DFT results

## (010) PtCoSi2 surface in Pmc21, 11.8-Å-thick slab
r2SCAN results
⟨dNN⟩: 2.277 angstrom
film thickness t from the outermost nuclear positions: 10.55 angstrom
shortest nearest-neighbor distance: 2.240 angstrom

## Rb2PdC2 in P-3m1, (11-20) surface, 5.3 Å film
r2SCAN results
⟨dNN⟩: 2.074 angstrom
film thickness t from the outermost nuclear positions: 3.467 angstrom
shortest nearest-neighbor distance: 1.265 angstrom